{"formula": "monoclinic GaAlO₃", "sg": "Cm", "case": "uniaxial strain ε = +4.5% along [100]", "xc": "SevenNet-l3i5 (machine-learned potential)", "strain energy per atom [meV atom⁻¹]": 9.932, "stress along the uniaxial loading direction (positive for tension) [GPa]": 6.837}
{"formula": "orthorhombic tantalum pentoxide", "sg": "Pmmn", "case": "biaxially strained by +2.25% in the (001) plane", "xc": "PET-MAD-S 1.6 (machine-learned potential)", "strain energy per atom [meV atom⁻¹]": 20.55, "average in-plane normal stress (+ tensile, − compressive) [GPa]": 10.48}